Task: estimate the ωB97X-D3(BJ) result for gaseous WOCl4(NHMe2) (name: tetrachloro(dimethylamine)oxotungsten).
Answer: smallest angle between W–Cl and W–N bonds at the same W atom 79 deg, maximum Cl-W-N angle 85 deg, smallest angle between W–Cl and W–O bonds at the same W atom 98 deg, maximum Cl-W-O angle 99 deg and θ_N-W-O 175 deg